compound  case  method  remark  segregation energy from a substitutional site in bulk CoSi (negative if bound) [eV]
Al substituting Co at the coincidence heterointerface of B20-structure CoSi(001) with O-terminated α-quartz SiO2(0001)  substituting for Co on the interface plane, one solute atom per 1.54 nm², matched at 8:7 surface cells, rotated by 0°, SiO2 strained by 2.9% and 1.8%  r²SCAN  not checked against measurements; an idealized interface, with no sites tried inside the SiO2; the partner has distorted; the host has moments that may be an artifact; the interface was relaxed in a higher electronic state; the solute relaxes over 1 Å off that site  -2.23
As-for-Si substitution at the CSL interface of B20 CoSi(001) and TiN(111) (Ti-terminated)  Si-site substitutional solute 1.2 Å off the interface plane, 1 solute per 1.15 nm², 6:15 surface-cell ratio, 0° in-plane rotation, TiN under 1.5% and -2.4% strain  r²SCAN  not checked against measurements; an idealized interface, with no sites tried inside the TiN; the host has moments that may be an artifact; the interface was relaxed in a higher electronic state  -0.80